DFT results

We ran vdW-DF2 on Sn3SiO8 (space group I-42m) and found that its conduction-band effective mass is 0.11 m0.
When SnGeO3 (space group P21/m) is calculated with r²SCAN+D3(BJ) (remark: doubtful: it relaxed to a cell whose proportions differ from the given one's by over 8%), the conduction-band effective mass is 0.44 m0.
We ran rev-vdW-DF2 on AlBNP (space group C2/m) (at 15 GPa) and found that its conduction-band effective mass is 0.39 m0.
When C5H5NO3S (space group P2_1/c) (at 1.5 GPa) is calculated with HSE03, the conduction-band effective mass is 1.89 m0.